Calculated properties

α-cristobalite SiO2 (101) with silanol number αOH = 4.9 nm⁻² (single silanols), C atom (in a molecule with no bond to the surface; bonded to H, 2 C and Ru; C-C 1.44 to 1.52 Å, C-Ru 2.16 Å; one of 4 alike) of intact adsorbed (benzene)(1,3-cyclohexadiene)ruthenium, coverage 0.61 per nm² / r2SCAN+rVV10 / d_C-H 1.09 Å / z coordinate relative to the highest non-hydrogen atom of the slab without adsorbate 1.9 Å
Ru(0001), with a full layer of H in fcc hollows, C atom (bonded to H and 2 N; C-N 1.32 to 1.34 Å) of intact adsorbed 1,2,4-triazole, coverage 0.99 per nm² / r2SCAN+rVV10 / d_C-H 1.08 Å / z coordinate relative to the highest non-hydrogen atom of the slab without adsorbate 4.5 Å
Mo(110) (clean surface), C atom (bonded to 2 H and 2 C) of intact adsorbed butanal, coverage 0.89 per nm² / r2SCAN+rVV10 / d_C-H 1.10 Å / shortest C-C bond distance 1.52 Å / longest C–C bond 1.53 Å / z coordinate relative to the highest non-hydrogen atom of the slab without adsorbate 3.6 Å
hydroxylated α-Al2O3(0001) termination with 15.3 μ-OH/nm², C atom (bonded to 3 H and Al; one of 2 alike) of intact adsorbed AlHMe2, coverage 0.73 per nm² / r2SCAN+rVV10 / d_C-H 1.10 Å / d_C-Al 1.98 Å / z coordinate relative to the highest non-hydrogen atom of the slab without adsorbate 2.8 Å
bare Si(100), with buckled dimers (p(2×2)), C atom (bonded to H and 2 C; one of 4 alike) of intact adsorbed MgCp2, coverage 0.85 per nm² / r2SCAN+rVV10 (remark: partly dissociated, with a bond stretched by over 18%) / d_C-H 1.08 Å / shortest C-C bond distance 1.37 Å / longest C–C bond 1.47 Å / z coordinate relative to the highest non-hydrogen atom of the slab without adsorbate 2.3 Å
(-111)-oriented monoclinic HfO2 after surface hydroxylation (2.3 × 10¹⁴ terminal and 2.3 × 10¹⁴ bridging OH groups/cm²), C atom (bonded to H, 2 C and Ru; one of 5 alike) of intact adsorbed (2,4-dimethylpentadienyl)(ethylcyclopentadienyl)ruthenium, coverage 0.76 per nm² / r2SCAN+rVV10 / d_C-H 1.08 Å / shortest C-C bond distance 1.43 Å / longest C–C bond 1.44 Å / d_C-Ru 2.17 Å / z coordinate relative to the highest non-hydrogen atom of the slab without adsorbate 4.4 Å